According to DFT (r2SCAN), the Ca-Au-Sn compound Ca₃AuSn₃ [C2/m, #12] has a V/N of 27.6 Å³ per atom.
At the r2SCAN+rVV10 level, TiCoBi [F-43m] shows a V/N of 17.7 Å³ per atom.
At the DFT (r2SCAN) level, VSi23O48 [P1] shows a V/N of 23.6 Å³ per atom.
According to hybrid DFT (HSE06), Al₃SiCN₃ [Pm, #6] has a V/N of 10.4 Å³ per atom.